Simulation summary

When pseudomorphic Ta on Al(100) is calculated with r2SCAN+rVV10 (remark: this method missed its lab check on wetting), the energy per atom to add monolayer 1 from the unstrained bulk metal (negative if it wets) is 0.78 eV, the energy per atom to add monolayer 2 from the unstrained bulk metal is 0.04 eV, the energy per atom to add monolayer 3 from the unstrained bulk metal is 0.12 eV, the change in surface energy from the first monolayer, against the bulk metal is 1.56 J/m², the binding energy per atom of the first monolayer against free atoms (positive if bound) is 7.53 eV and the energy per atom to bury the first monolayer under the substrate's top layer is -1.03 eV. We ran rev-vdW-DF2 on an Ta(110) substrate with a pseudomorphic Ag coating (remark: the same calculation in r2SCAN+rVV10 missed its lab check on wetting) and found that its energy per atom to add monolayer 1 from the unstrained bulk metal (negative if it wets) is -0.42 eV, its energy per atom to add monolayer 2 from the unstrained bulk metal is -0.11 eV, its energy per atom to add monolayer 3 from the unstrained bulk metal is 0.06 eV, its change in surface energy from the first monolayer, against the bulk metal is -0.86 J/m², its binding energy per atom of the first monolayer against free atoms (positive if bound) is 3.18 eV and its energy per atom to bury the first monolayer under the substrate's top layer is 1.32 eV. When pseudomorphic Zn on Ru(0001) is calculated with PBEsol (remark: the same calculation in r2SCAN+rVV10 missed its lab check on wetting), the energy per atom to add monolayer 1 from the unstrained bulk metal (negative if it wets) is -0.80 eV, the energy per atom to add monolayer 2 from the unstrained bulk metal is -0.12 eV, the energy per atom to add monolayer 3 from the unstrained bulk metal is -0.05 eV, the change in surface energy from the first monolayer, against the bulk metal is -2.05 J/m², the binding energy per atom of the first monolayer against free atoms (positive if bound) is 2.39 eV and the energy per atom to bury the first monolayer under the substrate's top layer is 1.01 eV. We ran rev-vdW-DF2 on pseudomorphic Cu on bare c-TaN(100) (remark: the same calculation in r2SCAN+rVV10 missed its lab check on wetting; depends on the slab's thickness, as the crystal is unstable; includes a change of the substrate itself; a soft, vacancy-free slab, unlike the real crystal; the slab's layers can slide, which moves energies by 0.2 eV) and found that its energy per atom to add monolayer 1 from the unstrained bulk metal (negative if it wets) is 0.76 eV, its change in surface energy from the first monolayer, against the bulk metal is 1.27 J/m² and its binding energy per atom of the first monolayer against free atoms (positive if bound) is 2.83 eV. When pseudomorphic Mo on clean TaC(100) is calculated with rev-vdW-DF2 (remark: the same calculation in r2SCAN+rVV10 missed its lab check on wetting), the energy per atom to add monolayer 1 from the unstrained bulk metal (negative if it wets) is 1.30 eV, the energy per atom to add monolayer 2 from the unstrained bulk metal is -0.42 eV, the energy per atom to add monolayer 3 from the unstrained bulk metal is 0.22 eV, the change in surface energy from the first monolayer, against the bulk metal is 2.10 J/m² and the binding energy per atom of the first monolayer against free atoms (positive if bound) is 5.46 eV. When an Rh(110) substrate with a pseudomorphic Ti coating is calculated with r2SCAN+rVV10 (remark: this method missed its lab check on wetting; the slab's magnetism may be an artefact), the energy per atom to add monolayer 1 from the unstrained bulk metal (negative if it wets) is -1.59 eV, the energy per atom to add monolayer 2 from the unstrained bulk metal is 0.46 eV, the energy per atom to add monolayer 3 from the unstrained bulk metal is 0.00 eV, the change in surface energy from the first monolayer, against the bulk metal is -2.51 J/m², the binding energy per atom of the first monolayer against free atoms (positive if bound) is 6.46 eV and the energy per atom to bury the first monolayer under the substrate's top layer is -0.48 eV. When pseudomorphic V on Mo(110) is calculated with rev-vdW-DF2 (remark: the same calculation in r2SCAN+rVV10 missed its lab check on wetting), the energy per atom to add monolayer 1 from the unstrained bulk metal (negative if it wets) is -0.18 eV, the energy per atom to add monolayer 2 from the unstrained bulk metal is -0.10 eV, the energy per atom to add monolayer 3 from the unstrained bulk metal is -0.03 eV, the change in surface energy from the first monolayer, against the bulk metal is -0.41 J/m² and the energy per atom to bury the first monolayer under the substrate's top layer is -0.17 eV. We ran r2SCAN+rVV10 on an Rh(110) substrate with a pseudomorphic Ru coating (remark: this method missed its lab check on wetting; the slab's magnetism may be an artefact) and found that its energy per atom to add monolayer 1 from the unstrained bulk metal (negative if it wets) is 0.43 eV, its energy per atom to add monolayer 2 from the unstrained bulk metal is 0.06 eV, its energy per atom to add monolayer 3 from the unstrained bulk metal is 0.10 eV, its change in surface energy from the first monolayer, against the bulk metal is 0.67 J/m², its binding energy per atom of the first monolayer against free atoms (positive if bound) is 6.24 eV and its energy per atom to bury the first monolayer under the substrate's top layer is -0.32 eV. We ran r2SCAN+rVV10 on an Mg(0001) substrate with a pseudomorphic Mo coating (remark: this method missed its lab check on wetting) and found that its energy per atom to add monolayer 1 from the unstrained bulk metal (negative if it wets) is 2.72 eV, its energy per atom to add monolayer 2 from the unstrained bulk metal is -0.63 eV, its energy per atom to add monolayer 3 from the unstrained bulk metal is 1.16 eV, its change in surface energy from the first monolayer, against the bulk metal is 4.98 J/m², its binding energy per atom of the first monolayer against free atoms (positive if bound) is 3.27 eV and its energy per atom to bury the first monolayer under the substrate's top layer is -0.95 eV. When pseudomorphic Zr on bare TaC(100) is calculated with RPBE (remark: the same calculation in r2SCAN+rVV10 missed its lab check on wetting), the energy per atom to add monolayer 1 from the unstrained bulk metal (negative if it wets) is -0.23 eV, the energy per atom to add monolayer 2 from the unstrained bulk metal is 0.01 eV, the energy per atom to add monolayer 3 from the unstrained bulk metal is 0.01 eV, the change in surface energy from the first monolayer, against the bulk metal is -0.38 J/m² and the binding energy per atom of the first monolayer against free atoms (positive if bound) is 5.89 eV. When an Nb(100) substrate with a pseudomorphic Zr coating is calculated with r2SCAN+rVV10 (remark: this method missed its lab check on wetting), the energy per atom to add monolayer 1 from the unstrained bulk metal (negative if it wets) is -0.69 eV, the energy per atom to add monolayer 2 from the unstrained bulk metal is 0.22 eV, the energy per atom to add monolayer 3 from the unstrained bulk metal is 0.03 eV, the change in surface energy from the first monolayer, against the bulk metal is -1.01 J/m², the binding energy per atom of the first monolayer against free atoms (positive if bound) is 6.64 eV and the energy per atom to bury the first monolayer under the substrate's top layer is 1.19 eV. When pseudomorphic Mo on Ti(0001) is calculated with r2SCAN+rVV10 (remark: this method missed its lab check on wetting; the slab's magnetism may be an artefact), the energy per atom to add monolayer 1 from the unstrained bulk metal (negative if it wets) is 0.60 eV, the energy per atom to add monolayer 2 from the unstrained bulk metal is 0.19 eV, the energy per atom to add monolayer 3 from the unstrained bulk metal is 0.39 eV, the change in surface energy from the first monolayer, against the bulk metal is 1.30 J/m², the binding energy per atom of the first monolayer against free atoms (positive if bound) is 5.39 eV and the energy per atom to bury the first monolayer under the substrate's top layer is -0.59 eV. We ran RPBE on an Ir(110) substrate with a pseudomorphic Zn coating (remark: the same calculation in r2SCAN+rVV10 missed its lab check on wetting) and found that its energy per atom to add monolayer 1 from the unstrained bulk metal (negative if it wets) is -1.34 eV, its energy per atom to add monolayer 2 from the unstrained bulk metal is 0.08 eV, its energy per atom to add monolayer 3 from the unstrained bulk metal is -0.11 eV, its change in surface energy from the first monolayer, against the bulk metal is -2.01 J/m², its binding energy per atom of the first monolayer against free atoms (positive if bound) is 2.08 eV and its energy per atom to bury the first monolayer under the substrate's top layer is 1.08 eV. We ran r2SCAN+rVV10 on pseudomorphic Ag on Al(110) (remark: this method missed its lab check on wetting) and found that its energy per atom to add monolayer 1 from the unstrained bulk metal (negative if it wets) is -0.06 eV, its energy per atom to add monolayer 2 from the unstrained bulk metal is 0.14 eV, its energy per atom to add monolayer 3 from the unstrained bulk metal is 0.01 eV, its change in surface energy from the first monolayer, against the bulk metal is -0.08 J/m², its binding energy per atom of the first monolayer against free atoms (positive if bound) is 3.23 eV and its energy per atom to bury the first monolayer under the substrate's top layer is 0.12 eV. We ran PBEsol on pseudomorphic Al on single-layer MoS2 (remark: the same calculation in r2SCAN+rVV10 missed its lab check on wetting) and found that its energy per atom to add monolayer 1 from the unstrained bulk metal (negative if it wets) is 0.97 eV, its energy per atom to add monolayer 2 from the unstrained bulk metal is 0.20 eV, its energy per atom to add monolayer 3 from the unstrained bulk metal is 0.07 eV, its change in surface energy from the first monolayer, against the bulk metal is 1.82 J/m² and its binding energy per atom of the first monolayer against free atoms (positive if bound) is 2.84 eV. When pseudomorphic Fe on Mo(110) is calculated with rev-vdW-DF2 (remark: the same calculation in r2SCAN+rVV10 missed its lab check on wetting), the energy per atom to add monolayer 1 from the unstrained bulk metal (negative if it wets) is 0.02 eV, the energy per atom to add monolayer 2 from the unstrained bulk metal is 0.08 eV, the energy per atom to add monolayer 3 from the unstrained bulk metal is 0.24 eV, the change in surface energy from the first monolayer, against the bulk metal is 0.04 J/m², the binding energy per atom of the first monolayer against free atoms (positive if bound) is 5.01 eV and the energy per atom to bury the first monolayer under the substrate's top layer is 0.38 eV.